Computed values

When CaCoBN (P4/nmm) is calculated with DFT-r2SCAN, the PDOS(E_F) of calcium 3d orbitals per eV per atom of Ca is 0.068, the PDOS(E_F) of cobalt 3d orbitals per eV per atom of Co is 0.85, the PDOS(E_F) of boron 2p orbitals per eV per atom of B is 0.17 and the PDOS(E_F) of nitrogen 2p orbitals per eV per atom of N is 0.13.
We ran DFT-r2SCAN on Y2Sc4In3C3 (C2/c, no. 15) and found that its PDOS(E_F) of yttrium 4d orbitals per eV per atom of Y is 0.40, its PDOS(E_F) of scandium 3d orbitals per eV per atom of Sc is 0.53, its PDOS(E_F) of indium 5s orbitals per eV per atom of In is 0.075, its PDOS(E_F) of indium 5p orbitals per eV per atom of In is 0.73 and its PDOS(E_F) of carbon 2p orbitals per eV per atom of C is 0.11.
We ran DFT-r2SCAN on HfTi2AuN (P4/mmm, no. 123) and found that its PDOS(E_F) of hafnium 5d orbitals per eV per atom of Hf is 0.42, its PDOS(E_F) of titanium 3d orbitals per eV per atom of Ti is 0.81, its PDOS(E_F) of gold 5d orbitals per eV per atom of Au is 0.11 and its PDOS(E_F) of nitrogen 2p orbitals per eV per atom of N is 0.032.
When SrVGe3 (P6_3/mmc, no. 194) is calculated with DFT-r2SCAN, the PDOS(E_F) of strontium 4d orbitals per eV per atom of Sr is 0.096, the PDOS(E_F) of vanadium 3d orbitals per eV per atom of V is 1.17, the PDOS(E_F) of germanium 4s orbitals per eV per atom of Ge is 0.015 and the PDOS(E_F) of germanium 4p orbitals per eV per atom of Ge is 0.17.
When ZrMnIn5 (P4/mmm, no. 123) is calculated with DFT-r2SCAN, the PDOS(E_F) of zirconium 4d orbitals per eV per atom of Zr is 0.63, the PDOS(E_F) of manganese 3d orbitals per eV per atom of Mn is 0.54, the PDOS(E_F) of indium 5s orbitals per eV per atom of In is 0.043 and the PDOS(E_F) of indium 5p orbitals per eV per atom of In is 0.16.
When Ca2Ni4GaSn3 (P-4m2, no. 115) is calculated with DFT-r2SCAN, the PDOS(E_F) of calcium 3d orbitals per eV per atom of Ca is 0.40, the PDOS(E_F) of nickel 3d orbitals per eV per atom of Ni is 0.60, the PDOS(E_F) of gallium 4s orbitals per eV per atom of Ga is 0.046, the PDOS(E_F) of gallium 4p orbitals per eV per atom of Ga is 0.47, the PDOS(E_F) of tin 5s orbitals per eV per atom of Sn is 0.044 and the PDOS(E_F) of tin 5p orbitals per eV per atom of Sn is 0.47.
When YZrAg (Cmcm) is calculated with DFT-r2SCAN, the PDOS(E_F) of yttrium 4d orbitals per eV per atom of Y is 0.88, the PDOS(E_F) of zirconium 4d orbitals per eV per atom of Zr is 0.92 and the PDOS(E_F) of silver 4d orbitals per eV per atom of Ag is 0.067.
When Ba6InI5 (C2/m, no. 12) is calculated with r²SCAN+rVV10, the PDOS(E_F) of barium 5d orbitals per eV per atom of Ba is 0.66, the PDOS(E_F) of indium 5s orbitals per eV per atom of In is 0.002, the PDOS(E_F) of indium 5p orbitals per eV per atom of In is 0.36 and the PDOS(E_F) of iodine 5p orbitals per eV per atom of I is 0.035.
When Sc2AuZn2 (Cm, no. 8) is calculated with DFT-r2SCAN, the PDOS(E_F) of scandium 3d orbitals per eV per atom of Sc is 0.98, the PDOS(E_F) of gold 5d orbitals per eV per atom of Au is 0.061 and the PDOS(E_F) of zinc 3d orbitals per eV per atom of Zn is 0.012.
When Ba3Ca2Bi4 (C2/m, no. 12) is calculated with r²SCAN+rVV10, the PDOS(E_F) of barium 5d orbitals per eV per atom of Ba is 0.12, the PDOS(E_F) of calcium 3d orbitals per eV per atom of Ca is 0.12, the PDOS(E_F) of bismuth 6s orbitals per eV per atom of Bi is 0.007 and the PDOS(E_F) of bismuth 6p orbitals per eV per atom of Bi is 0.38.
We ran DFT-r2SCAN on V2MoFe (P4/mmm, no. 123) and found that its PDOS(E_F) of vanadium 3d orbitals per eV per atom of V is 0.69, its PDOS(E_F) of molybdenum 4d orbitals per eV per atom of Mo is 0.28 and its PDOS(E_F) of iron 3d orbitals per eV per atom of Fe is 0.35.
We ran DFT-r2SCAN on ScMg2Ru (P4mm, no. 99) and found that its PDOS(E_F) of scandium 3d orbitals per eV per atom of Sc is 0.53 and its PDOS(E_F) of ruthenium 4d orbitals per eV per atom of Ru is 0.36.
When Sc3Rh2Ga9 (Immm) is calculated with DFT-r2SCAN, the PDOS(E_F) of scandium 3d orbitals per eV per atom of Sc is 0.54, the PDOS(E_F) of rhodium 4d orbitals per eV per atom of Rh is 0.51, the PDOS(E_F) of gallium 4s orbitals per eV per atom of Ga is 0.019 and the PDOS(E_F) of gallium 4p orbitals per eV per atom of Ga is 0.16.
When Hf3Co2In3 (P-62m) is calculated with DFT-r2SCAN, the PDOS(E_F) of hafnium 5d orbitals per eV per atom of Hf is 0.58, the PDOS(E_F) of cobalt 3d orbitals per eV per atom of Co is 0.40, the PDOS(E_F) of indium 5s orbitals per eV per atom of In is 0.021 and the PDOS(E_F) of indium 5p orbitals per eV per atom of In is 0.25.
We ran DFT-r2SCAN on Fe7SnN2 (P4/mmm, no. 123) and found that its PDOS(E_F) of iron 3d orbitals per eV per atom of Fe is 0.58, its PDOS(E_F) of tin 5s orbitals per eV per atom of Sn is 0.083, its PDOS(E_F) of tin 5p orbitals per eV per atom of Sn is 0.11 and its PDOS(E_F) of nitrogen 2p orbitals per eV per atom of N is 0.062.
When TiPt2Zn2Ga (Pmc2_1, no. 26) is calculated with DFT-r2SCAN, the PDOS(E_F) of titanium 3d orbitals per eV per atom of Ti is 0.83, the PDOS(E_F) of platinum 5d orbitals per eV per atom of Pt is 0.14, the PDOS(E_F) of zinc 3d orbitals per eV per atom of Zn is 0.007, the PDOS(E_F) of gallium 4s orbitals per eV per atom of Ga is 0.046 and the PDOS(E_F) of gallium 4p orbitals per eV per atom of Ga is 0.23.